Computed values

With transition-state theory on rev-vdW-DF2//r2SCAN+rVV10, we obtain for tricarbonyl(cycloheptatriene)molybdenum adsorbed on a full inhibitor layer of acetic acid (bound by AcOH + OH* → C2H3O2* + H2O; 3.4 per nm²), less one molecule per cell, on amorphous SiO2 surface with an OH density of 4.1 nm⁻² (1.45 nm² cell) (remark: not checked against measurements; one patch of a glass that a learned potential made; the slab has a lower form; with estimated vibrations) an activation energy for molecular desorption from the Arrhenius equation at 250 °C of 0.58 eV, a log10 k_des (k_des in s⁻¹) for desorption of the intact molecule at 150 °C of 11.0 and a log10 k_des (k_des in s⁻¹) for desorption of the intact molecule at 250 °C of 12.4.
Calculations on HfCl4 adsorbed on a full inhibitor layer of aniline (bound by aniline → C6H6N* + ½ H2; 4.3 per nm²), less one molecule per cell, on clean (110)-oriented NiAl surface (0.92 nm² cell) with transition-state theory on r2SCAN+rVV10 (remark: not checked against measurements; with estimated vibrations) yield an activation energy for molecular desorption from the Arrhenius equation at 250 °C of 0.53 eV, a lg(A/s⁻¹) for desorption of the undissociated molecule, T = 250 °C of 16.3, a log10 k_des (k_des in s⁻¹) for desorption of the intact molecule at 150 °C of 10.0, a log10 k_des (k_des in s⁻¹) for desorption of the intact molecule at 250 °C of 11.2 and a log10 k_des (k_des in s⁻¹) for desorption of the intact molecule at 350 °C of 12.0.
Calculations on 1,2,4-triazole adsorbed on amorphous Al2O3 surface with an OH density of 7.2 nm⁻² (1.11 nm² cell) with transition-state theory on r2SCAN+rVV10 (remark: not checked against measurements; includes a surface proton's move; one patch of a glass that a learned potential made; the slab has a lower form) yield an activation energy for molecular desorption from the Arrhenius equation at 250 °C of 1.48 eV, a lg(A/s⁻¹) for desorption of the undissociated molecule, T = 250 °C of 17.9, a log10 k_des (k_des in s⁻¹) for desorption of the intact molecule at 150 °C of 0.3, a log10 k_des (k_des in s⁻¹) for desorption of the intact molecule at 250 °C of 3.7, a log10 k_des (k_des in s⁻¹) for desorption of the intact molecule at 350 °C of 5.9 and a log10 k_des (k_des in s⁻¹) for desorption of the intact molecule at 450 °C of 7.6.
With transition-state theory on r2SCAN+rVV10, we obtain for H2 adsorbed on a full inhibitor layer of butylphosphonic acid (bound by BuPO3H2 + OH* → PC4H10O3* + H2O; 3.4 per nm²) on amorphous TiO2 surface with an OH density of 4.1 nm⁻² (1.46 nm² cell) (remark: this method missed its lab check on layers' densities and losses; one patch of a glass that a learned potential made) an activation energy for molecular desorption from the Arrhenius equation at 250 °C of 0.00 eV, a lg(A/s⁻¹) for desorption of the undissociated molecule, T = 250 °C of 12.1, a log10 k_des (k_des in s⁻¹) for desorption of the intact molecule at 150 °C of 12.1, a log10 k_des (k_des in s⁻¹) for desorption of the intact molecule at 250 °C of 12.1, a log10 k_des (k_des in s⁻¹) for desorption of the intact molecule at 350 °C of 12.1 and a log10 k_des (k_des in s⁻¹) for desorption of the intact molecule at 450 °C of 12.1.
With transition-state theory on r2SCAN+rVV10, we obtain for Si2H6 adsorbed on bare Si0.5Ge0.5(100) slab whose surface dimers are buckled with p(2×2) periodicity (1.22 nm² cell) (remark: not checked against measurements; one random arrangement of the alloy) an activation energy for molecular desorption from the Arrhenius equation at 250 °C of 0.54 eV, a lg(A/s⁻¹) for desorption of the undissociated molecule, T = 250 °C of 15.8, a log10 k_des (k_des in s⁻¹) for desorption of the intact molecule at 150 °C of 9.4, a log10 k_des (k_des in s⁻¹) for desorption of the intact molecule at 250 °C of 10.6, a log10 k_des (k_des in s⁻¹) for desorption of the intact molecule at 350 °C of 11.5 and a log10 k_des (k_des in s⁻¹) for desorption of the intact molecule at 450 °C of 12.0.
With transition-state theory on ωB97M-V//r2SCAN+rVV10, we obtain for methoxo(methyl)bis(methylcyclopentadienyl)hafnium adsorbed on a full inhibitor layer of butanethiol (bound by BuSH + OH* → C4H9S* + H2O; 3.3 per nm²) on amorphous HfO2 surface with an OH density of 6.7 nm⁻² (1.19 nm² cell) (remark: not checked against measurements; one patch of a glass that a learned potential made; with estimated vibrations) an activation energy for molecular desorption from the Arrhenius equation at 250 °C of 1.14 eV, a log10 k_des (k_des in s⁻¹) for desorption of the intact molecule at 150 °C of 5.2, a log10 k_des (k_des in s⁻¹) for desorption of the intact molecule at 250 °C of 7.8 and a log10 k_des (k_des in s⁻¹) for desorption of the intact molecule at 350 °C of 9.6.
With transition-state theory on rev-vdW-DF2//r2SCAN+rVV10, we obtain for MoO2Cl2 adsorbed on a full inhibitor layer of butanal (bound by butanal → C4H7O* + ½ H2; 4.0 per nm²) on clean (110) facet of W (1.48 nm² cell) (remark: not checked against measurements; with estimated vibrations) an activation energy for molecular desorption from the Arrhenius equation at 400 °C of 0.97 eV, a log10 k_des (k_des in s⁻¹) for desorption of the intact molecule at 250 °C of 8.6, a log10 k_des (k_des in s⁻¹) for desorption of the intact molecule at 400 °C of 10.7 and a log10 k_des (k_des in s⁻¹) for desorption of the intact molecule at 550 °C of 12.0.
With transition-state theory on optB88-vdW//r2SCAN+rVV10, we obtain for HfCl4 adsorbed on a full inhibitor layer of CF3COOH (bound by CF3COOH + NH2* → C2O2F3* + NH3; 3.4 per nm²), less one molecule per cell, on a-Si3N4 with 4.3 NH2/nm² and 4.3 NH/nm² (1.16 nm² cell) (remark: not checked against measurements; one patch of a glass that a learned potential made; the slab has a lower form; with estimated vibrations) an activation energy for molecular desorption from the Arrhenius equation at 250 °C of 1.07 eV, a log10 k_des (k_des in s⁻¹) for desorption of the intact molecule at 150 °C of 5.5, a log10 k_des (k_des in s⁻¹) for desorption of the intact molecule at 250 °C of 7.9 and a log10 k_des (k_des in s⁻¹) for desorption of the intact molecule at 350 °C of 9.6.
With transition-state theory on r2SCAN+rVV10, we obtain for Hf(NO3)4 adsorbed on a full inhibitor layer of acetic acid (bound by AcOH → C2H3O2* + ½ H2; 7.6 per nm²) on bare Ru(0001) (1.57 nm² cell) (remark: not checked against measurements; the adsorbed precursor is ionized, so this holds only at about one per cell; with estimated vibrations) an activation energy for molecular desorption from the Arrhenius equation at 250 °C of 0.73 eV, a lg(A/s⁻¹) for desorption of the undissociated molecule, T = 250 °C of 17.7, a log10 k_des (k_des in s⁻¹) for desorption of the intact molecule at 150 °C of 8.9, a log10 k_des (k_des in s⁻¹) for desorption of the intact molecule at 250 °C of 10.6 and a log10 k_des (k_des in s⁻¹) for desorption of the intact molecule at 350 °C of 11.7.
Calculations on MoO2Cl2 adsorbed on a full inhibitor layer of butanethiol (bound by BuSH + OH* → C4H9S* + H2O; 3.1 per nm²) on amorphous Ta2O5 surface with an OH density of 4.7 nm⁻² (1.27 nm² cell) with transition-state theory on r2SCAN+rVV10 (remark: not checked against measurements; one patch of a glass that a learned potential made; the slab has a lower form; with estimated vibrations) yield an activation energy for molecular desorption from the Arrhenius equation at 400 °C of 0.97 eV, a lg(A/s⁻¹) for desorption of the undissociated molecule, T = 400 °C of 18.8, a log10 k_des (k_des in s⁻¹) for desorption of the intact molecule at 250 °C of 9.5, a log10 k_des (k_des in s⁻¹) for desorption of the intact molecule at 400 °C of 11.6 and a log10 k_des (k_des in s⁻¹) for desorption of the intact molecule at 550 °C of 12.9.
With transition-state theory on optB88-vdW//r2SCAN+rVV10, we obtain for MoO2Cl2 adsorbed on a full inhibitor layer of ethanol (bound by EtOH → C2H5O* + ½ H2; 4.7 per nm²) on clean (111) facet of Cu (1.48 nm² cell) (remark: not checked against measurements; the inhibitors move aside, over an unknown barrier; with estimated vibrations) an activation energy for molecular desorption from the Arrhenius equation at 400 °C of 1.50 eV, a log10 k_des (k_des in s⁻¹) for desorption of the intact molecule at 250 °C of 2.9, a log10 k_des (k_des in s⁻¹) for desorption of the intact molecule at 400 °C of 6.2 and a log10 k_des (k_des in s⁻¹) for desorption of the intact molecule at 550 °C of 8.2.
With transition-state theory on optB88-vdW//r2SCAN+rVV10, we obtain for bis(cyclopentadienyl)dihydridomolybdenum adsorbed on a full inhibitor layer of acetylacetone (enol) (bound by Hacac → C5H7O2* + ½ H2; 3.3 per nm²), less one molecule per cell, on clean (110) facet of Mo (1.54 nm² cell) (remark: not checked against measurements; with estimated vibrations) an activation energy for molecular desorption from the Arrhenius equation at 250 °C of 0.82 eV, a log10 k_des (k_des in s⁻¹) for desorption of the intact molecule at 150 °C of 7.3, a log10 k_des (k_des in s⁻¹) for desorption of the intact molecule at 250 °C of 9.2 and a log10 k_des (k_des in s⁻¹) for desorption of the intact molecule at 350 °C of 10.4.
Calculations on tricarbonyl(1,3-cyclohexadiene)ruthenium adsorbed on a full inhibitor layer of acetic acid (bound by AcOH → C2H3O2* + ½ H2; 5.6 per nm²), less one molecule per cell, on bare TiN(100) (1.78 nm² cell) with transition-state theory on r2SCAN+rVV10 (remark: not checked against measurements; with estimated vibrations) yield an activation energy for molecular desorption from the Arrhenius equation at 250 °C of 1.27 eV, a lg(A/s⁻¹) for desorption of the undissociated molecule, T = 250 °C of 19.8, a log10 k_des (k_des in s⁻¹) for desorption of the intact molecule at 150 °C of 4.6, a log10 k_des (k_des in s⁻¹) for desorption of the intact molecule at 250 °C of 7.5 and a log10 k_des (k_des in s⁻¹) for desorption of the intact molecule at 350 °C of 9.5.